Computed values

CsKCdPb in Ama2, No. 40 by PBEsol => theoretical E_g^dir 0.529 eV
C12H12N2S2 in P-1 by DSH => theoretical E_g^dir 5.139 eV
Y₂TaN₃O in Immm, No. 71, constrained to the La₂TaN₃O lattice by HSE06 => theoretical E_g^dir 1.469 eV
ZrTi₃Pd₄In₂Sb₂ in C2, No. 5 by PBEsol => theoretical E_g^dir 0.480 eV